First-principles data

formula, space group, functional, result
Li2PdIn, F-43m, PBEsol, average volume per atom 15.7 Å^3/atom
NbW3S8, Cm, r2SCAN+D3(BJ), a-axis lattice constant 11.15 Å; b lattice parameter 6.440 Å; lattice constant c 6.317 Å; theoretical density 6.896 g/cm3; average nearest-neighbor distance 2.410 Å; lattice angle β of the conventional cell 107.1 °